* Cr₃Al₈ (space group C2/m, monoclinic): r2SCAN shortest Cr–Al bond length 2.68 Å, minimum Al–Al interatomic distance 2.70 Å
* BiAlTeO₆ (space group P312, trigonal): r2SCAN K0 156 GPa
* lithium lanthanum tetraphosphate (LiLaP₄O₁₂) (space group C2/c, monoclinic): r2SCAN average Bader volume per Li atom 3.1 Å^3, average Bader volume per La atom 18.2 Å^3, average Bader volume per P atom 2.8 Å^3, average Bader volume per O atom 16.5 Å^3
* La₆AuS₅ (space group C2/m, monoclinic): r2SCAN+rVV10 average Bader volume per La atom 22.7 Å^3, average Bader volume per Au atom 35.5 Å^3, average Bader volume per S atom 28.2 Å^3
* Sr₂Ca(BO₃)₂ (space group C2/m, monoclinic): HSE06 calculated energy gap 5.69 eV
* SrPd4Sn6 (space group I-42m): r2SCAN Pd quadrupolar coupling magnitude 27.1 MHz, max. NQR freq. (Pd) 8.04 MHz
* Ba3Sr2Au (space group Immm): r2SCAN mass per unit volume 3.89 g/cc
* LiBa2PaS5 (space group Cmc21): r2SCAN+rVV10 EFG tensor eigenvalue Vzz for Li 0.156 ×10²¹ V/m², asymmetry parameter of the electric field gradient at Li 0.70, Li quadrupolar coupling magnitude 0.151 MHz, max. NQR freq. (Li) 0.081 MHz, EFG tensor eigenvalue Vzz for Pa 31.0 ×10²¹ V/m², asymmetry parameter of the electric field gradient at Pa 0.57
* KPuV₂O₈ (space group C2/m, monoclinic): r2SCAN+U magnetic moment 0.25 Bohr magnetons per atom
* Sr₂YAg₅S₆ (space group C2/m, monoclinic): r2SCAN Pugh's ductility index (B/G) 2.97, longitudinal speed of sound 4.10 km s⁻¹, vt 1.98 km s⁻¹, mean sound velocity vm 2.22 km s⁻¹, Debye temperature 236 K, minimum phonon thermal conductivity 0.57 W m-1 K-1
* Cu₂C₄N₂H₃SCl (space group P1̄, triclinic): r2SCAN+rVV10 11 component of the elastic stiffness tensor in Voigt notation 40.2 GPa, 12 component of the elastic stiffness tensor in Voigt notation 25.2 GPa, 13 component of the elastic stiffness tensor in Voigt notation 14.4 GPa, 22 component of the elastic stiffness tensor in Voigt notation 57.8 GPa, 23 component of the elastic stiffness tensor in Voigt notation 11.8 GPa, 33 component of the elastic stiffness tensor in Voigt notation 48.2 GPa
* Ca₂Ga₃Al (space group Cm, monoclinic): r2SCAN ρλ along the worst axis 38.0 ×10⁻¹⁶ Ω m²
* BiTi₂TaO₈ (space group C2/m, monoclinic): r2SCAN hole effective mass at 11 degrees from the crystallographic c direction 0.37 m_e, hole effective mass mh* at 11° from the (100) normal 0.77 m_e, hole mass along the b-axis 4.5 m_e
* CaTaVIr₂ (space group I4̄m2, tetragonal): r2SCAN average Bader volume per Ca atom 13.4 Å^3, average Bader volume per Ta atom 15.7 Å^3, average Bader volume per V atom 11.6 Å^3, average Bader volume per Ir atom 28.2 Å^3
* CaMnB4 (space group Pbam): r2SCAN 3d-projected local density of states at the Fermi level per eV per calcium atom 0.091, 3d-projected local density of states at the Fermi level per eV per manganese atom 0.49, 2p-projected local density of states at the Fermi level per eV per boron atom 0.051
* Fr₂TlAs (space group Amm2, orthorhombic): r2SCAN shifted to the HSE06 gap with spin–orbit coupling refractive index along the a axis at 589 nm 2.82, refractive index along the b axis at 589 nm 2.45, real part of the refractive index for E ∥ c at 589 nm 3.07
* W₃MoTe₄Se₄ (space group P3m1, trigonal): r2SCAN r2SCAN band gap without spin-orbit coupling 0.33 eV
* Zr2V3Mo (space group R-3m): r2SCAN average Bader charge of Zr 1.10 e, average Bader charge of V -0.19 e, average Bader charge of Mo -1.64 e
* K₃Ca₂PuO₆ (space group C2/m, monoclinic): r2SCAN calculated energy gap 1.39 eV
* FePd₂Te₂ (space group Ibam, orthorhombic): r2SCAN ρλ along the worst axis 158 ×10⁻¹⁶ Ω m², transport spin polarization 47 %
* La6NiSn2 (space group P-62m): r2SCAN E_form -0.55 eV/atom
* SrPdPtSn (space group R3m, rhombohedral): r2SCAN average Bader volume per Sr atom 20.0 Å^3, average Bader volume per Pd atom 24.1 Å^3, average Bader volume per Pt atom 28.0 Å^3, average Bader volume per Sn atom 23.9 Å^3
* Ca₈Sb₅As (space group I4̄, tetragonal): r2SCAN+rVV10 average Bader charge of Ca 1.38 e, average Bader charge of Sb -1.82 e, average Bader charge of As -1.98 e
* TbRuGa3 (space group Pm-3m): r2SCAN (remark: metallic, and in good metals electrons carry most of the heat) Pugh's ductility index (B/G) 1.84, longitudinal speed of sound 4.85 km s⁻¹, vt 2.72 km s⁻¹, mean sound velocity vm 3.03 km s⁻¹, Debye temperature 348 K, minimum phonon thermal conductivity 0.85 W m-1 K-1